Crystal & Symmetry & Case & Theory & Remark & Surface energy [J/m2] \\
\hline
WPtNi & I4mm & (110) surface, 9.6 Å film & r²SCAN & - & 2.80 \\
(100)-oriented RhAl$_{8}$ surface & I4/mmm & 16.8 Å slab & PBEsol & - & 1.18 \\
(100)-oriented Ta$_{3}$W$_{2}$Mo$_{2}$ surface & P$\bar{1}$ & 8.1 Å slab & PBEsol & - & 3.37 \\
(010)-oriented HfPtSi$_{2}$ surface & Pmn2$_{1}$ & 17.1 Å slab & PET-OMat-S (machine-learned potential) & - & 1.61 \\
(001)-oriented ScHfAg surface & Pnma & 6.0 Å slab & rMS-RPBEl & doubtful: it includes the strain energy of another functional's geometry & 2.03 \\
(110)-oriented Ca$_{4}$YIn$_{5}$ surface & P4/mmm & 5.4 Å slab & PBEsol & - & 0.79 \\
(100)-oriented HfNb$_{2}$IrO$_{8}$ surface & Cmmm & 10.2 Å slab & HSE06 & doubtful: it includes the strain energy of another functional's geometry & 1.83 \\
(100)-oriented In$_{3}$AsSb$_{2}$ surface & C2/m & 9.1 Å slab & r2SCAN+D4 & - & 0.43 \\
(11$\bar{2}$0)-oriented KIrS$_{2}$ surface & R$\bar{3}$m & 9.3 Å slab & mBEEF & doubtful: it includes the strain energy of another functional's geometry & 0.83 \\
(11$\bar{2}$0)-oriented Y$_{4}$CuZn$_{2}$Ga surface & R$\bar{3}$m & 7.4 Å slab & PBEsol & - & 1.15 \\
(100)-oriented Mn$_{2}$Zn$_{5}$ surface & C2/c & 11.7 Å slab & PET-OMat-S (machine-learned potential) & not the ground state & 1.02 \\
Nb3CN2 & P-62m & (10-10) surface, 8.9 Å film & r²SCAN & - & 2.82 \\
(010)-oriented KTl$_{2}$Br$_{3}$ surface & Immm & 6.5 Å slab & PET-OMat-S (machine-learned potential) & - & 0.07 \\
(010)-oriented VNiGe surface & Pnma & 3.6 Å slab & PBEsol & - & 2.16 \\
Hf2TiN & Immm & (010) surface, 6.1 Å film & r²SCAN & - & 2.01 \\
(110)-oriented Co$_{3}$Cu surface & P4/mmm & 8.7 Å slab & r²SCAN & doubtful: it includes the strain energy of another functional's geometry & 2.24 \\
(10$\bar{1}$0)-oriented Hf$_{3}$NbAl$_{2}$ surface & P$\bar{3}$m1 & 8.3 Å slab & vdW-DF-cx & doubtful: it includes the strain energy of another functional's geometry & 2.41 \\
(100)-oriented Rh$_{3}$Pt surface & I4/mmm & 5.7 Å slab & PBEsol & - & 2.65 \\
(110)-oriented Zr$_{2}$AuZn surface & P4/mmm & 8.7 Å slab & PET-MAD-S 1.6 (machine-learned potential) & - & 1.68 \\
(101)-oriented Ti$_{4}$CoGe$_{3}$ surface & I4/mcm & 11.0 Å slab & PBEsol & - & 1.96 \\
(101)-oriented HfTa$_{4}$Si$_{3}$ surface & I4/mcm & 4.5 Å slab & HSE06 & doubtful: it includes the strain energy of another functional's geometry & 2.11 \\
(110)-oriented Rh$_{3}$Cu$_{7}$ surface & C2/m & 14.1 Å slab & r²SCAN & - & 2.05 \\
(001)-oriented CoI$_{2}$O$_{6}$ surface & P2$_{1}$ & 9.3 Å slab & r²SCAN & - & 0.55 \\
(110)-oriented TaRu$_{5}$Si$_{4}$ surface & P4/mmm & 8.2 Å slab & r2SCAN+D3(BJ)-ATM+SOC & doubtful: it includes the strain energy of another functional's geometry & 2.40 \\
GdFe2B2 & I4/mmm & (100) surface, 3.6 Å film & PBEsol+SOC & - & 2.41 \\
(100)-oriented LuCu$_{2}$Si$_{2}$ surface & I4/mmm & 3.9 Å slab & PBEsol & - & 1.79 \\
SrFeRhAs2 & I-4m2 & (100) surface, 4.0 Å film & PBEsol & - & 1.18 \\
(0001)-oriented FeCo$_{4}$ surface & R$\bar{3}$m & 4.0 Å slab & PBEsol+SOC & - & 2.92 \\
(110)-oriented YSO surface & Cmce & 10.2 Å slab & SCAN+rVV10 & doubtful: it includes the strain energy of another functional's geometry & 1.35 \\
(001)-oriented Y$_{4}$RhNi surface & C2/c & 10.1 Å slab & r²SCAN & - & 1.08 \\
(001)-oriented AuSn$_{3}$Sb surface & P2$_{1}$/c & 11.9 Å slab & PBEsol+D3(BJ) & doubtful: it includes the strain energy of another functional's geometry & 0.69 \\
RuInO4 & P2/c & (001) surface, 10.4 Å film & r²SCAN & not the ground state & 1.46 \\